Computed values

A C atom (in C2H6ClSi; bonded to 3 H and Si; one of 2 alike) of the adsorbed product of the step N-H* + SiMe3Cl → N-SiMe2Cl* + CH4 on (0001) face of beta-Si$_3$N$_4$ bearing 6.0 NH$_2$ and 6.0 NH species per square nanometre (surface coverage 0.67 nm⁻²) was studied in r2SCAN ΔSCF on r2SCAN+rVV10 geometries (remark: its lab check passed, but had no case like this; the product may have lower forms), where its core-level C 1s binding energy (from the vacuum level of the adsorbate-free surface, calibrated to one measured line) equals 288.51 eV.
The reaction Ge-H* + HfCl4 → Ge-HfCl3* + HCl (ligand exchange on a hydrogen-ended surface) on Ge(100)-(2×1), with one H on each dimer atom (1.28 nm² cell) was studied in transition-state theory on r2SCAN+rVV10 (remark: not checked against measurements; the products lie above the transition state), where its log10 of the rate constant of crossing the barrier in s⁻¹ (from the adsorbed state, 300 °C) equals 0.4 and its log10 of the rate constant of crossing the barrier in s⁻¹ (from the adsorbed state, 400 °C) equals 2.3.
the aqueous reaction H2O2 + [Si(OH)3(OAl(OH)3)]⁻ → [Al(OH)3(OOH)]⁻ + Si(OH)4 (pure water as a continuum only, non-dissociated solutes at 1 mol/L) was studied in ωB97M-V/SMD//B3LYP-D4 (remark: checked against only a few measurements), where its Gibbs energy of reaction at 25 °C equals 28.8 kJ/mol and its electronic energy of reaction equals 41.0 kJ/mol.
Within r2SCAN+rVV10, an extra hydrogen atom in an interstitial position near the boundary between HfO$_2$ (amorphous) and MoS$_2$ (monolayer) (0.3 Å into the monolayer MoS2 from interface 1, bonded to 1 O at charge +1, bonded to 1 Hf at charge -1) (remark: one site in one model; one charge is only metastable; the same calculation in HSE06 missed its lab check) is found to have a transition level above valence band of monolayer MoS2 (+1/0) of 3.59 eV.
Within scalar-relativistic PBE0, an isolated pair of neutral Re and Au atoms (lowest electronic state found, relative to the separate atoms) (remark: not checked against measurements) is found to have an interaction energy (0.45 Å apart) of 7776.5 eV, an interaction energy (0.5 Å apart) of 5434.3 eV, an interaction energy (0.6 Å apart) of 2773.8 eV, an interaction energy (0.7 Å apart) of 1531.2 eV, an interaction energy (0.8 Å apart) of 882.0 eV and an interaction energy (0.9 Å apart) of 523.5 eV.
atomic O adsorbed on GaAs(100)-(2×2), ending in As-S pairs (coverage 0.78 per nm²) was studied in ωB97M-V//r2SCAN+rVV10 (remark: not checked against measurements; a bond of the surface opens), where its adsorption energy (negative if bound) equals -4.91 eV and its adsorption energy (against half a free O2 molecule) equals -2.24 eV.
Within ωB97M-V//r2SCAN+rVV10, the reaction GeH4(g) + Cl* → H* + GeH3Cl(g) (exchange with a surface group; the two bonds swap partners) at a surface Si atom on Cl-covered Si(001)-2×1, with one Ge atom just under the site (2.36 nm² slab cell) (remark: not checked against measurements) is found to have an activation barrier (from the adsorbed state) of 1.69 eV, a transition-state energy (relative to the separated reactants) of 1.56 eV, a reverse barrier (from the adsorbed products) of 1.47 eV and an overall barrier (largest rise from any state to a later one, desorption included) of 1.69 eV.
Within rev-vdW-DF2, MoF$_5$_ad on the Si-terminated (112) facet of tetragonal MoSi$_2$ in the presence of 16.9 preadsorbed silicon atoms per nm² (simulation cell of 1.24 nm² in the surface plane) (remark: the surface itself rearranges; the layer rearranges into a lower form than its reference; an adsorbed state may be short-lived; a ligand has nearly left the adsorbed molecule; the layer has a lower arrangement that the search missed) is found to have a net Bader charge on the adsorbate of -1.14 e, a work function change on adsorption of 0.92 eV and a highest harmonic wavenumber of the adsorbate of 630 cm-1.
Within r2SCAN+rVV10, dicarbonyl(cyclopentadienyl)(ethyl)ruthenium adsorbed on amorphous Ta2O5 with 4.7 OH per nm² (1.27 nm² cell) (remark: not checked against measurements; one patch of a glass that a learned potential made; the slab has a lower form) is found to have a molecular adsorption energy (negative if bound) of -1.15 eV.
A Si atom (bonded to 3 O at 1.61 to 1.69 Å and 1 Si at 2.39 Å; 2.6 Å into the amorphous SiO2 from the electrode's outer plane) in a stack of amorphous SiO$_2$ sandwiched between W(110) electrodes with 1.8 additional O atoms/nm² was studied in PBEsol ΔSCF on r2SCAN geometries (remark: atoms' shifts narrowly missed their lab check; one small model of the interface; the stack has a lower, rebuilt form; the shift's zero is unsure by a few tenths of an eV; the frozen core made Si's shifts 12% too large in test molecules), where its core-level Si 2p binding-energy shift (relative to the mean line 3 to 5.5 Å from the metal in the amorphous SiO2) equals -1.14 eV, its initial-state part of the Si 2p shift (relative to the mean line 3 to 5.5 Å from the metal in the amorphous SiO2) equals -0.19 eV and its final-state (screening) part of the Si 2p shift (relative to the mean line 3 to 5.5 Å from the metal in the amorphous SiO2) equals -0.95 eV.
Within r2SCAN+rVV10, polar orthorhombic (Pca21) HfO2 with Gd on 3.12% of the cation sites and F on 1.56% of the anion sites (stress-free, one quasi-random Hf31GdO63F cell, lowest unconstrained path found for polarization reversal in 32 formula units) (remark: not checked against measurements) is found to have a switching barrier of 58.4 meV per formula unit.
a near-interface Si_C defect in SiO$_2$/4H-SiC(11$\bar{2}$0) (4H-SiC side of interface 2, depth 3.7 Å, site with 4 Si neighbors) was studied in r2SCAN meta-GGA (remark: one site in one model; a metastable level in HSE06; includes a wider rearrangement of the stack; not converged with the cell's size; its depth differs with its charge; the same calculation in HSE06 missed its lab check), where its transition level above valence band of 4H-SiC (+2/+1) equals 1.63 eV.